Simulation summary

[r2SCAN+U] CaCuW2O8 (#2): mean atoms-in-molecules (AIM) charge on Ca = 1.67 e, mean atoms-in-molecules (AIM) charge on Cu = 1.29 e, mean atoms-in-molecules (AIM) charge on W = 3.15 e, mean atoms-in-molecules (AIM) charge on O = -1.16 e
[r2SCAN] Ca4In3Ge (#123): mean atoms-in-molecules (AIM) charge on Ca = 1.31 e, mean atoms-in-molecules (AIM) charge on In = -1.24 e, mean atoms-in-molecules (AIM) charge on Ge = -1.54 e
[r2SCAN] Mg6Au5 (#71): mean atoms-in-molecules (AIM) charge on Mg = 1.58 e, mean atoms-in-molecules (AIM) charge on Au = -1.90 e
[r2SCAN+rVV10] Ba5BiAt5 (C2/m): mean atoms-in-molecules (AIM) charge on Ba = 1.25 e, mean atoms-in-molecules (AIM) charge on Bi = -1.96 e, mean atoms-in-molecules (AIM) charge on At = -0.86 e
[r2SCAN+rVV10] C26H22N2O10S2 (#2): mean atoms-in-molecules (AIM) charge on C = 0.18 e, mean atoms-in-molecules (AIM) charge on H = 0.21 e, mean atoms-in-molecules (AIM) charge on O = -1.34 e, mean atoms-in-molecules (AIM) charge on N = -1.38 e, mean atoms-in-molecules (AIM) charge on S = 3.40 e
[r2SCAN] EuCdP2O7 (#2): mean atoms-in-molecules (AIM) charge on Eu = 1.72 e, mean atoms-in-molecules (AIM) charge on Cd = 1.42 e, mean atoms-in-molecules (AIM) charge on P = 3.86 e, mean atoms-in-molecules (AIM) charge on O = -1.55 e
[r2SCAN] NbRuRhSn (I-4m2): mean atoms-in-molecules (AIM) charge on Nb = 1.28 e, mean atoms-in-molecules (AIM) charge on Ru = -0.78 e, mean atoms-in-molecules (AIM) charge on Rh = -0.84 e, mean atoms-in-molecules (AIM) charge on Sn = 0.34 e
[r2SCAN+U] Rb2NpSi3O9 (P63/m): mean atoms-in-molecules (AIM) charge on Rb = 0.89 e, mean atoms-in-molecules (AIM) charge on Np = 2.69 e, mean atoms-in-molecules (AIM) charge on Si = 3.32 e, mean atoms-in-molecules (AIM) charge on O = -1.60 e
[r2SCAN] Al2SnO5 (#63): mean atoms-in-molecules (AIM) charge on Al = 2.59 e, mean atoms-in-molecules (AIM) charge on Sn = 2.60 e, mean atoms-in-molecules (AIM) charge on O = -1.56 e
[r2SCAN] YBiO2F2 (#115): mean atoms-in-molecules (AIM) charge on Y = 2.34 e, mean atoms-in-molecules (AIM) charge on Bi = 2.04 e, mean atoms-in-molecules (AIM) charge on O = -1.35 e, mean atoms-in-molecules (AIM) charge on F = -0.84 e
[r2SCAN+rVV10] Tl2CaPbBr6 (#14): mean atoms-in-molecules (AIM) charge on Tl = 0.70 e, mean atoms-in-molecules (AIM) charge on Ca = 1.56 e, mean atoms-in-molecules (AIM) charge on Pb = 1.22 e, mean atoms-in-molecules (AIM) charge on Br = -0.70 e
[r2SCAN] La2MgAg3In4 (#115): mean atoms-in-molecules (AIM) charge on La = 1.52 e, mean atoms-in-molecules (AIM) charge on Mg = 1.42 e, mean atoms-in-molecules (AIM) charge on Ag = -0.84 e, mean atoms-in-molecules (AIM) charge on In = -0.49 e
[r2SCAN] SrCa2Ge (#63): mean atoms-in-molecules (AIM) charge on Sr = 1.15 e, mean atoms-in-molecules (AIM) charge on Ge = -2.69 e
[r2SCAN+rVV10] C22H28I2N4Ni (#2): mean atoms-in-molecules (AIM) charge on N = -1.35 e, mean atoms-in-molecules (AIM) charge on H = 0.04 e, mean atoms-in-molecules (AIM) charge on Ni = 0.52 e, mean atoms-in-molecules (AIM) charge on C = 0.21 e, mean atoms-in-molecules (AIM) charge on I = -0.40 e
[r2SCAN] La3Ir2Ge4 (#12): mean atoms-in-molecules (AIM) charge on La = 1.59 e, mean atoms-in-molecules (AIM) charge on Ir = -1.40 e, mean atoms-in-molecules (AIM) charge on Ge = -0.49 e
[r2SCAN+rVV10] ordered Sn0.8Ge0.2Te0.8Se0.2 (#160): mean atoms-in-molecules (AIM) charge on Sn = 0.71 e, mean atoms-in-molecules (AIM) charge on Ge = 0.51 e, mean atoms-in-molecules (AIM) charge on Te = -0.63 e, mean atoms-in-molecules (AIM) charge on Se = -0.82 e
[r2SCAN+U] Tl4MoF7 (#12): mean atoms-in-molecules (AIM) charge on Tl = 0.84 e, mean atoms-in-molecules (AIM) charge on Mo = 2.17 e, mean atoms-in-molecules (AIM) charge on F = -0.79 e
[r2SCAN] MnCu6Au5 (#71): mean atoms-in-molecules (AIM) charge on Mn = 0.89 e, mean atoms-in-molecules (AIM) charge on Cu = 0.25 e, mean atoms-in-molecules (AIM) charge on Au = -0.47 e
[r2SCAN+rVV10] AgTa4S8 (Pm): mean atoms-in-molecules (AIM) charge on Ag = 0.47 e, mean atoms-in-molecules (AIM) charge on Ta = 1.80 e, mean atoms-in-molecules (AIM) charge on S = -0.96 e
[r2SCAN] Y2Ni3Cu (#194): mean atoms-in-molecules (AIM) charge on Y = 1.48 e, mean atoms-in-molecules (AIM) charge on Ni = -0.78 e, mean atoms-in-molecules (AIM) charge on Cu = -0.61 e
[r2SCAN] ordered ScRh2Ga0.5Al0.5 (#123): mean atoms-in-molecules (AIM) charge on Sc = 1.57 e, mean atoms-in-molecules (AIM) charge on Rh = -1.28 e, mean atoms-in-molecules (AIM) charge on Ga = 0.32 e, mean atoms-in-molecules (AIM) charge on Al = 1.66 e
[r2SCAN] Sc4CoZn3 (#123): mean atoms-in-molecules (AIM) charge on Sc = 1.45 e, mean atoms-in-molecules (AIM) charge on Co = -1.62 e, mean atoms-in-molecules (AIM) charge on Zn = -1.39 e
[r2SCAN+rVV10] C7H13Cl2N3O2 (P21): mean atoms-in-molecules (AIM) charge on C = 0.63 e, mean atoms-in-molecules (AIM) charge on H = 0.26 e, mean atoms-in-molecules (AIM) charge on O = -1.20 e, mean atoms-in-molecules (AIM) charge on N = -1.28 e, mean atoms-in-molecules (AIM) charge on Cl = -0.77 e
[r2SCAN] Ca5Ge3O11 (P-1): mean atoms-in-molecules (AIM) charge on Ca = 1.62 e, mean atoms-in-molecules (AIM) charge on Ge = 2.40 e, mean atoms-in-molecules (AIM) charge on O = -1.39 e
[r2SCAN] Ti3Co2Ni (#123): mean atoms-in-molecules (AIM) charge on Ti = 1.32 e, mean atoms-in-molecules (AIM) charge on Co = -1.30 e, mean atoms-in-molecules (AIM) charge on Ni = -1.36 e
[r2SCAN+rVV10] C12H14CuN4O5 (#5): mean atoms-in-molecules (AIM) charge on Cu = 1.19 e, mean atoms-in-molecules (AIM) charge on C = 0.54 e, mean atoms-in-molecules (AIM) charge on O = -1.25 e, mean atoms-in-molecules (AIM) charge on N = -1.34 e, mean atoms-in-molecules (AIM) charge on H = 0.28 e
[r2SCAN] Ba2Pt3RuO12 (#166): mean atoms-in-molecules (AIM) charge on Ba = 1.70 e, mean atoms-in-molecules (AIM) charge on Pt = 1.84 e, mean atoms-in-molecules (AIM) charge on Ru = 2.30 e, mean atoms-in-molecules (AIM) charge on O = -0.93 e
[r2SCAN+rVV10] C8H3F2MnO5 (#14): mean atoms-in-molecules (AIM) charge on Mn = 1.10 e, mean atoms-in-molecules (AIM) charge on H = 0.07 e, mean atoms-in-molecules (AIM) charge on C = 0.75 e, mean atoms-in-molecules (AIM) charge on O = -1.18 e, mean atoms-in-molecules (AIM) charge on F = -0.68 e
[r2SCAN] BaNi2Sb2 (#139): mean atoms-in-molecules (AIM) charge on Ba = 1.27 e, mean atoms-in-molecules (AIM) charge on Ni = -0.23 e, mean atoms-in-molecules (AIM) charge on Sb = -0.41 e
[r2SCAN+rVV10] Y5Sb3 (P63/mcm): mean atoms-in-molecules (AIM) charge on Y = 1.27 e, mean atoms-in-molecules (AIM) charge on Sb = -2.11 e
[r2SCAN+U] MgNiF5 (P21/c): mean atoms-in-molecules (AIM) charge on Mg = 1.81 e, mean atoms-in-molecules (AIM) charge on Ni = 1.78 e, mean atoms-in-molecules (AIM) charge on F = -0.72 e
[r2SCAN+rVV10] BaP3 (P21/c): mean atoms-in-molecules (AIM) charge on Ba = 1.41 e, mean atoms-in-molecules (AIM) charge on P = -0.47 e